K4AgCl5 in I4, no. 79, (100) slab, 14.3 Å thick layer by PBEsol+D3 (remark: doubtful: it includes the strain energy of another functional's geometry) => specific surface energy 0.3 J m-2